| formula | symmetry | case | theory | remark | Δρ$_⊥$/ρ$_0$ (orbital, averaged over three axes, Bλ = 100 T·nm) [%] | Δρ$_⊥$/ρ$_0$ (orbital, averaged over three axes, Bλ = 1000 T·nm) [%] | relative resistivity change from orbital motion in a longitudinal magnetic field, averaged over three axes at Bℓ = 100 T nm [%] | relative resistivity change from orbital motion in a longitudinal magnetic field, averaged over three axes at Bℓ = 1000 T nm [%] |
|---|---|---|---|---|---|---|---|---|
| 9R Li | R-3m | r2SCAN structure | HSE06 + Boltzmann transport with a constant mean free path | not checked against measurements | 0.90 | 14 | 0.058 | 1.3 |
| B2 ScAg | - | after r2SCAN structural relaxation | r2SCAN + Boltzmann transport with a constant mean free path | not checked against measurements | 0.96 | 21 | 0.30 | 6.1 |
| orthorhombic Ge2 Mo1 | Pnma | r2SCAN-optimized geometry with lattice parameters b < a < c | r2SCAN + Boltzmann transport with a constant mean free path | not checked against measurements | 3.0 | 97 | 1.1 | 15 |
| rhombohedral Ni1 Te1 | R$\bar{3}$m | after r2SCAN structural relaxation | PBEsol + Boltzmann transport with a constant mean free path | not checked against measurements; without dispersion, so weakly bound layers or chains may lie too far apart | 0.57 | 20 | 0.23 | 7.9 |